Calculated properties

PBEsol0 gives monoclinic MgHg3SSe2Te (Cm) (+2.4% equibiaxial strain in (100)) a computed min. direct gap of 1.125 eV.
BEEF-vdW gives orthorhombic CsRbAu2F8 (Imm2) (remark: doubtful) an average electron effective mass of 3.66 m_0.